r2SCAN+rVV10 run on PbGaO2Cl in P21/m, no. 11 finished: shortest Ga–O distance = 1.87 Å, shortest Ga–Cl distance = 2.24 Å, shortest Pb–O distance = 2.31 Å
DFT (r2SCAN) run on YAu4Zn2 in I4/mmm finished: first-neighbor distance r(Zn–Zn) = 2.64 Å, first-neighbor distance r(Au–Au) = 2.77 Å, shortest Y–Au distance = 2.94 Å